{"formula": "BaHg2As2", "sg": "I4/mmm", "xc": "DFT-r2SCAN", "volume [Å³/atom]": 26.7}
{"formula": "Y2ScIr5Si2", "sg": "P4/mbm", "xc": "DFT-r2SCAN", "volume [Å³/atom]": 16.8}
{"formula": "LiZnI6Br", "sg": "P1", "xc": "DFT-r2SCAN", "volume [Å³/atom]": 40.0}
{"formula": "CuTh2Te6", "sg": "Pm", "xc": "r²SCAN+rVV10", "volume [Å³/atom]": 31.2}
{"formula": "RbZn2Cl5", "sg": "P31m", "xc": "r²SCAN+rVV10", "volume [Å³/atom]": 26.0}
{"formula": "Ti2Ga2C", "sg": "P63/mmc", "xc": "DFT-PBEsol", "volume [Å³/atom]": 14.5}
{"formula": "K3Sr2As3", "sg": "I4cm", "xc": "r²SCAN+rVV10", "volume [Å³/atom]": 32.3}
{"formula": "Cu2NiMnO6", "sg": "R3", "xc": "r²SCAN+U", "volume [Å³/atom]": 9.4}